According to DFT (LDA), a Ta dopant on a Nb site (Ta_Nb) in AlCo4Nb (No. 216) (1 out of 4) has an average DOS within approximately ±0.4 eV of the Fermi level of 1.192 states/eV per atom, a total magnetic moment per cell of 0.001 μ_B and a largest atomic spin magnetic moment of 0.000 μ_B.